Calculated properties

r2SCAN+rVV10 gives a surface C atom (bonded to 3 H, and to Cl of the adsorbate; 0.5 Å above the adsorbate-free surface's top heavy atom) beside reacted AlCl3 (split into AlCl2 (on O) and CH3Cl (with CH3 from the slab, with no bond to the surface)) on α-cristobalite SiO2(101) surface with 4.9 OCH3 groups per nm² (at a coverage of 0.61/nm²) (remark: other products may be lower) a bond length C-H of 1.09 Å and a bond length C-Cl (to the adsorbate) of 1.79 Å.